Calculated properties

ZnSn3O4 in I4mm, +2% uniaxial strain along [001], other dimensions held
functional: PBE+D3(BJ)
hole mass (harmonic mean over directions): 1.161 m_e
energy relative to the unstrained cell: 0.411 meV/atom
uniaxial stress, positive in tension: 0.645 GPa

lead zirconate (PbZrO3) in Amm2, -1% biaxial strain in the (001) plane
functional: vdW-DF
hole mass (harmonic mean over directions): 0.635 m_e